r2SCAN + SOC + Boltzmann transport with a constant mean free path gives TlCu6S4 in I4/mmm, no. 139 (r2SCAN structure) (remark: not checked against measurements) a [ρ(B) − ρ(0)]/ρ(0) (orbital, B ⊥ J, mean of three axes, Bλ = 100 T nm) of 2.5 %, a [ρ(B) − ρ(0)]/ρ(0) (orbital, B ⊥ J, mean of three axes, Bλ = 1000 T nm) of 93 %, a longitudinal orbital MR (three-axis average, field × mean free path = 100 T nm) of 0.76 % and a longitudinal orbital MR (three-axis average, field × mean free path = 1000 T nm) of 22 %.
PBEsol + Boltzmann transport with a constant mean free path predicts that LaNiSb in P63/mmc (r2SCAN structure) (remark: not checked against measurements) has a [ρ(B) − ρ(0)]/ρ(0) (orbital, B ⊥ J, mean of three axes, Bλ = 100 T nm) of 1.4 %, a [ρ(B) − ρ(0)]/ρ(0) (orbital, B ⊥ J, mean of three axes, Bλ = 1000 T nm) of 49 %, a longitudinal orbital MR (three-axis average, field × mean free path = 100 T nm) of 0.069 % and a longitudinal orbital MR (three-axis average, field × mean free path = 1000 T nm) of 1.1 %.